When La12PdAuIn4 [P-62m, no. 189] is calculated with PET-OMat-S (machine-learned potential), the ΔH_f is -0.43 eV per atom.
When NaLiRaSnS4 [I-4] is calculated with PET-MAD-S 1.6 (machine-learned potential), the mean atomic volume is 26.4 Å^3/atom.
When SrCd4Mg [P4/mmm, no. 123] is calculated with HISS, the electronic DOS in a window of about ±0.2 eV centered on the Fermi energy is 0.375 states/eV per atom.
When GeSi9C2 [P3m1] is calculated with r2SCAN+rVV10, the mean atomic volume is 18.0 Å^3/atom.